Calculated properties

Q: What does MACE-MPA-0 (machine-learned potential) give for B19 MoIr [Pmma] (-2% biaxial strain in the (001) plane)?
A: The strain energy is 28.69 meV per atom and the average in-plane stress (tensile positive) is -16.12 GPa.